isolated Co adatom on Cu(111) with 0.25 ML of Co substituted into the surface layer
functional: PBEsol
remark: not checked against measurements; the added element's arrangement is assumed
ΔE_hop, easy direction: 0.811 eV
exchange diffusion barrier with a surface atom: 1.379 eV

lone Cu ad-atom on Nb(100)
functional: RPBE
remark: the same calculation in r2SCAN+rVV10 missed its lab check on barriers
ΔE_hop, easy direction: 0.541 eV
exchange diffusion barrier with a surface atom: 1.038 eV